Computed values

F-terminated Si(100)-(2×1) (one F per dimer atom), N atom (bonded to 2 C and Si, and to Si of the surface) of intact adsorbed SiMe3(NMe2), adsorption density 0.85 nm⁻²
functional: r²SCAN+rVV10
length of the shortest nitrogen–carbon bond: 1.49 angstrom
maximum N–C bond length: 1.50 angstrom
r(N-Si): 1.89 angstrom
adsorbate–substrate bond distance d(N–Si): 2.00 angstrom
z − z(top heavy atom of the adsorbate-free surface): 0.7 angstrom

reaction O2* → 2 O* on Ru/Si-terminated CsCl-type RuSi(110)
functional: RPBE//rev-vdW-DF2
remark: not checked against measurements
energy of reaction with all species adsorbed separately: -3.43 eV

Cu (space group Fm-3m), solute Si on the (111) surface, unreconstructed, with the A step (close-packed, with a square microfacet), on the vicinal (557) surface with terraces 12.4 Å wide, one Si per 7.6 Å of step, with Si as an adatom on the terrace, in an hcp hollow
functional: PBEsol
remark: converged only to about 0.04 eV
work function minus that of the bare surface: 0.02 eV

gas-phase reaction ZnCl2(AsH3) → ZnCl2 + AsH3
functional: a collision-limit estimate on PBE0-D3(BJ)
remark: not checked against measurements
upper limit of log10 k∞ (k∞ in s⁻¹) at 200 °C: 11.4
upper limit of log10 k∞ (k∞ in s⁻¹) at 300 °C: 12.1
upper limit of log10 k∞ (k∞ in s⁻¹) at 400 °C: 12.5

bare Co(0001), reaction SiMe3(NMe2) → C5H14NSi* + H* (by C-H scission; SiMe3(NMe2) = (dimethylamino)trimethylsilane), 0.84 nm² cell
functional: optB88-vdW//r²SCAN+rVV10
remark: not checked against measurements
energy of the adsorbed products relative to the separated reactants, with surface annealing: -0.95 eV

amorphous In-Ga-Zn oxide (In:Ga:Zn = 10:1:1), O atom (neighbours In at 2.04 Å (which has 5 O), In at 2.14 Å (5 O), In at 2.17 Å (6 O)), defect-free, quenched sample 4, 1 eV broadening, energy scale calibrated to ZnO's measured peak
functional: r²SCAN with half a core hole
remark: not checked against measurements; a learned potential made the glass
X-ray absorption cross-section σ at O K-edge peak 1 of 3: 1.14 Mb
O K-edge absorption cross section at the 2nd of 3 peaks: 0.91 Mb
σ_peak (O K-edge XAS, peak 3 of 3): 0.44 Mb

the gas-phase dissociative electron attachment e⁻ + IrMe(CO)3 → Ir(CO)3⁻ + CH3
functional: r²SCAN-D4//ωB97X-D3(BJ)
remark: not checked against measurements
thermodynamic threshold (T = 0 K): -0.15 eV

non-polar orthorhombic (Pbcn) HfO2 with uncompensated vacancies on 1.56% of the O sites, sharing the in-plane lattice of the polar phase's (001) film at -2% biaxial strain, in the orientation where its own energy is lowest, Hf32O63 computational cell
functional: HSE06 on r²SCAN+rVV10 geometries
remark: not checked against measurements
calculated VBM–CBM gap (counting any defect levels): 2.90 eV

H-covered Al(111) at a coverage of 10.9 H atoms/nm², starting from the clean surface, lateral cell area of 0.83 nm²
functional: r²SCAN+rVV10
remark: a rebuilt layer, which a real surface needn't reach
average Bader charge, before surface modification, on surface Al atoms that receive 1 added H: 0.01 e
average Bader charge on surface Al atoms with 1 added H, after surface modification: 0.41 e
average backbond length to Al before the modification for surface Al bound to 1 of the added H (intact backbonds only): 2.834 angstrom
⟨d(Al–Al)⟩ of the intact back bonds after modification for surface Al bonded to 1 of the added H atoms: 2.824 angstrom

hydroxyl-covered monoclinic HfO2(-111) with OH densities of 2.3 nm⁻² (terminal) and 2.3 nm⁻² (bridging), surface O atom (bonded to H and 2 Hf; 0.3 Å below the adsorbate-free surface's top heavy atom) beside the adsorbed product of the step O-H* + SiMe3(NMe2) → O-SiMe3* + HNMe2, adsorption density 0.76 nm⁻²
functional: r²SCAN+rVV10
remark: the product may have lower forms
r(O-H): 0.96 angstrom
length of the shortest oxygen–hafnium bond: 2.19 angstrom
maximum O–Hf bond length: 2.30 angstrom

SiI4 adsorbed on Si-terminated CoSi2(111)
functional: detailed balance with unit sticking on optB88-vdW//rev-vdW-DF2
remark: the same calculation in rev-vdW-DF2 missed its lab check on binding energies
log10 of the desorption rate constant in s⁻¹ at 200 °C: 8.6
log10 of the desorption rate constant in s⁻¹ at 300 °C: 10.0
log10 of the desorption rate constant in s⁻¹ at 400 °C: 11.0

wurtzite AlN alloyed with Mg and Zr at 8.33% and 8.33% of the cation sites, respectively, (0001) film, +3% epitaxial strain, one Al40Mg4Zr4N48 SQS supercell, single-domain state
functional: PBEsol
remark: not checked against measurements
piezoelectric stress constant e33: 2.97 C/m2
piezoelectric stress constant e31: -0.58 C/m2
piezoelectric stress constant e15: -0.14 C/m2
effective e31 of a clamped film: -2.37 C/m2

wurtzite ZnO (space group P63mc), C on O's site, charge -1, spin 1/2, about C1 symmetry, nucleus: Zn with 1 C at 1.95 Å and 3 O at 1.99 to 2.03 Å, 1.95 Å from the atom with the most spin
functional: PBEsol on HSE06 geometries
remark: the isotropic part lacks core polarization
⁶⁷Zn isotropic hyperfine interaction A_iso: 33.8 MHz
Zn-67 anisotropic HFCC A_dip (A∥ = A_iso + 2A_dip): 6.44 MHz

tetragonal barium titanate, Sn atom occupying a Ba lattice site, atoms exchanged with reservoirs of the pure elements
functional: rev-vdW-DF2 with HSE06 band edges
remark: the perfect host is probably unstable at 0 K; not checked against measurements
E_form (EF at midgap): 4.37 eV
most stable charge state with the Fermi level at midgap: 0.00 e

Au (space group Fm-3m), Co on Au's site at the coherent twin boundary on (111)
functional: r2SCAN
remark: an electronic state is unsure
Q_Bader(Co), site nearest the fault plane: 0.64 e
dNN(Co), site closest to fault plane: 2.86 angstrom
Q_Bader(Co), far from the fault: 0.65 e
dNN(Co) far from the fault: 2.861 angstrom
ΔV_rel at a site remote from the fault plane: -4.3 Å³

a-InGaO (In:Ga = 1:1), Ga atom (bonded to 4 O; 3.54 Å from the defect) at interstitial H (charge +1; as a hydroxyl; nearest metals Ga at 2.4 Å, In at 2.6 Å, Ga at 2.9 Å, In at 3.0 Å and In at 3.2 Å)
functional: HSE06 on r²SCAN geometries
remark: such values missed their lab check; a learned potential made the glass
⁷¹Ga quadrupolar coupling constant C_Q: -12.3 MHz